Calculated properties

At the r2SCAN+U level, Sr4NiFe3O12 (space group Im-3m) shows a magnetization of 0.63 T and a spin polarization of the density of states at the Fermi level of 1 %. At the r2SCAN level, FrHgF5 (space group Imma) shows a magnetization of 0.008 T and a spin polarization of the density of states at the Fermi level of -16 %. At the r2SCAN level, Ba2Eu2ZnPtO8 (space group Pnma) shows a magnetization of 0.70 T. According to r2SCAN, CsIr(PO4)2 (space group R-3) has a magnetization of 0.13 T and a spin polarization of the density of states at the Fermi level of -100 %. According to r2SCAN+U, NASICON-type MnTi4(PO4)6 has a magnetization of 0.13 T. According to r2SCAN+rVV10, Sc2HBr3 (space group C2/m) has a magnetization of 0.083 T and a spin polarization of the density of states at the Fermi level of 99 %. At the r2SCAN level, NbCo3 (space group R-3m) shows a magnetization of 0.45 T and a spin polarization of the density of states at the Fermi level of -89 %. Measurements on NbCo3 (C15, Fd-3m) find a saturation moment per atom of 0.128 μB. At the r2SCAN level, Fe4Rh2Pd5 (space group C2/m) shows a magnetization of 1.24 T and a spin polarization of the density of states at the Fermi level of -55 %.